Calculated properties

According to HSE06 on r2SCAN geometries, a Zn atom (bonded to 4 O; 3.02 Å from the defect) at interstitial H (charge +1; as a hydroxyl; nearest metals Zn at 2.5 Å, Zn at 2.6 Å, In at 2.7 Å, Zn at 2.9 Å and Zn at 3.0 Å) in amorphous InGaZnO4 generated with a cooling rate of 3 K/ps (remark: such values missed their lab check; a learned potential made the glass) has a ⁶⁷Zn quadrupole coupling constant (C_Q) of 26.1 MHz.